{"compound": "Be2 Cd1 Se5 Zn2", "space_group": "I-4m2", "method": "DFT-PBEsol", "electron effective mass m* [m_e]": 0.14}
{"compound": "C10H2I2O2S2", "space_group": "P21/c", "system": "P = 3 GPa", "method": "MS-PBEl", "electron effective mass m* [m_e]": 2.37}
{"compound": "K2 Li1 Rb3 Sb2", "space_group": "R-3m", "method": "DFT-HSE06", "electron effective mass m* [m_e]": 0.16}
{"compound": "F3 O3 Tl3 W1", "space_group": "R3", "system": "P = 4 GPa", "method": "DFT-HSE06", "electron effective mass m* [m_e]": 0.61}
{"compound": "Hg1 S2 Se3 Zn4", "space_group": "R3m", "method": "DFT-r2SCAN", "electron effective mass m* [m_e]": 0.13}
{"compound": "Al3 As2 In1 P2", "space_group": "P3m1", "method": "OFR2", "electron effective mass m* [m_e]": 0.37}
{"compound": "Ag1 Gd1 O1 S1", "space_group": "P4/nmm", "method": "DFT-HSE06", "electron effective mass m* [m_e]": 0.30}
{"compound": "In1 O3 Si1", "space_group": "P-31m", "system": "under uniaxial strain of -1% in the [1-100] direction", "method": "DFT-HSE06", "electron effective mass m* [m_e]": 0.35}
{"compound": "Mg1 Na2 S4 Sn1", "space_group": "P-42m", "method": "DFT-r2SCAN", "electron effective mass m* [m_e]": 0.33}
{"compound": "C6H7N3O3", "space_group": "P21/c", "system": "(001) plane strained biaxially by -0.8%", "method": "r²SCAN+D3(BJ)", "remark": "doubtful", "electron effective mass m* [m_e]": 3.84}
{"compound": "Ga2 Mg1 S2 Se2", "space_group": "C2", "system": "lattice fixed to that of MgAl2Se2S2", "method": "DFT (LDA)", "electron effective mass m* [m_e]": 0.16}
{"compound": "Li2 Mg1 S4 Ti1", "space_group": "I-42m", "method": "DFT-PBEsol", "electron effective mass m* [m_e]": 1.13}
{"compound": "hexachlorobenzene (C6Cl6)", "system": "(100) plane strained biaxially by +0.5%", "method": "HSE06+D3", "remark": "doubtful", "electron effective mass m* [m_e]": 3.64}
{"compound": "MgCd3S4", "space_group": "R3m", "method": "vdW-DF-C09", "electron effective mass m* [m_e]": 0.15}
{"compound": "Hf3SnO8", "space_group": "P-4m2", "method": "DFT-r2SCAN", "electron effective mass m* [m_e]": 0.47}
{"compound": "Mg3N2", "space_group": "P-3m1", "system": "-1.5% biaxial strain in the (11-20) plane", "method": "DFT-r2SCAN", "electron effective mass m* [m_e]": 0.21}